Compound  Space group  System  Functional  Remark  Result
Ta₂Rh₃  Fdd2, orthorhombic  Oᵢ⁰ center, supercell of 30 atoms  DFT-HSE06  -  density of states within about 0.4 eV of the Fermi level 0.423 states/eV per atom
MgYGe  I4/mmm, tetragonal  -  WC  doubtful: it includes the strain energy of another functional's geometry  energy of formation -0.72 eV/atom
V₂MoAl  P4₂/mmc, tetragonal  W_Mo center, 12.5% W substitution  DFT-PBEsol  -  density of states within about 0.4 eV of the Fermi level 1.172 states/eV per atom
CsLiHgF₆  P312, trigonal  (112̄0) slab, film thickness 10.9 Å  DFT-PBEsol  doubtful: the cells may differ in a second way, such as a distortion that only some of them made, so their differences needn't come from the stated change  computed band gap 0.21 eV
VSiO₃  C2/c, monoclinic  (001) slab, film thickness 7.4 Å  HSE03  not the ground state  ionization energy 4.39 eV
Ru₅CoAl₆  P4/mmm, tetragonal  V_Al⁰ center (14-fold site), supercell of 24 atoms  DFT-PBEsol  -  density of states within about 0.4 eV of the Fermi level 0.949 states/eV per atom
Fe₄CoPtNi₂  Pmm2, orthorhombic  Cu_Fe center (next to 4 Co, 4 Fe, 2 Ni and 2 Pt), 1 out of 16  DFT-PBEsol  doubtful: it relaxed to a cell whose proportions differ from the given one's by over 8%  density of states within about 0.4 eV of the Fermi level 0.990 states/eV per atom; spin polarisation near the Fermi level -28.87 %; net spin moment of the cell 51.53 μB; largest spin moment on one atom 2.712 μB
Sb₃AsTe₃  C2/m, monoclinic  Sb_As⁰ center, supercell of 42 atoms  HSE06+D3(BJ)  -  density of states within about 0.4 eV of the Fermi level 0.112 states/eV per atom